## tetragonal (P42/nmc) ZrO2 with Mo on 12.5% of the cation sites and compensating vacancies on 6.25% of the cation sites, stress-free, one quasi-random Zr26Mo4O64 cell
LDA results
remark: the same calculation in r2SCAN+rVV10 missed its lab check; the tetragonal cell is distorted, and is tetragonal only on average
mean static relative permittivity at constant strain: 34.8
minimum principal static dielectric constant (clamped, constant strain): 28.3
intermediate principal static dielectric constant at constant strain: 36.6
ε_max^S (static, largest principal value): 39.4

## hydroxylated monoclinic HfO2(-111), with 2.3 terminal OH and 2.3 bridging OH per nm², Xe atom (bonded to Hf of the surface) of reacted XeF2 (split into Xe (on Hf) and 2 × F (on Hf)), coverage 0.76 per nm²
r2SCAN ΔSCF on r2SCAN+rVV10 geometries results
remark: its lab check passed, but had no case like this; other products may be lower
EB(Xe 3d5/2) (adsorbate-free surface E_vac = 0, calibrated to one experimental line): 675.69 eV

## OH-terminated amorphous Al2O3 (7.2 OH nm⁻²), reaction O-H* + MoOCl4 → O-MoOCl3* + HCl, 1.11 nm² supercell, gas pressure 10 Pa
transition-state theory on HSE06-D3(BJ)//r2SCAN+rVV10 results
remark: not checked against measurements; one patch of a glass that a learned potential made; other bonds change too; the slab has a lower form
Arrhenius activation energy for desorption of the gaseous product at 250 °C: 0.45 eV
log10 k in s⁻¹ for the product desorption step at 250 °C: 10.1

## AlN(10-10) surface with every top-layer Al capped by one NH2 and every top-layer N capped by one H, reaction N-AlEt2* + NH3 → N-AlEt(NH2)* + C2H6 (co-reactant's ligand exchange; following N-H* + AlEt3 → N-AlEt2* + C2H6; the grafted Al is bonded to one N and one NH2 of the surface), periodic surface cell, 0.93 nm²
transition-state theory on HSE06-D3(BJ)//r2SCAN+rVV10 results
remark: r2SCAN+rVV10 missed its lab check on barriers; a higher saddle may lie on the way
common logarithm of the barrier-crossing frequency per free site, in s⁻¹, from the gas at 1 Torr and 100 °C: -11.9
common logarithm of the barrier-crossing frequency per free site, in s⁻¹, from the gas at 1 Torr and 200 °C: -8.9
common logarithm of the barrier-crossing frequency per free site, in s⁻¹, from the gas at 1 Torr and 300 °C: -7.0
common logarithm of the barrier-crossing frequency per free site, in s⁻¹, from the gas at 1 Torr and 400 °C: -5.6
log10 k (s⁻¹) for barrier crossing from the adsorbed state, 100 °C: -6.8
log10 k (s⁻¹) for barrier crossing from the adsorbed state, 200 °C: -2.8